compound; case; theory; average DOS within approximately ±0.4 eV of the Fermi level [states/eV per atom]
211 MAX phase V2AlC; copper on the aluminum site, with 25% copper; WC; 0.576